Simulation summary

alpha-chromium | RPBE | mean density of states in a window of roughly ±0.2 eV centred on EF: 0.697 states/eV per atom | mean carrier speed at the Fermi energy: 5.766 10⁵ m/s
CaPbTe₂ in P4/mmm | PW91 | calculated bandgap energy: 1.1 eV
BaPb₂As₂ in P-3m1 | PBE | lowest optical phonon frequency at Γ (imaginary shown as negative): 50.94 1/cm
CsCl-type TiRu, under an applied pressure of 3 GPa | PBE | mean density of states in a window of roughly ±0.2 eV centred on EF: 0.269 states/eV per atom | mean carrier speed at the Fermi energy: 6.434 10⁵ m/s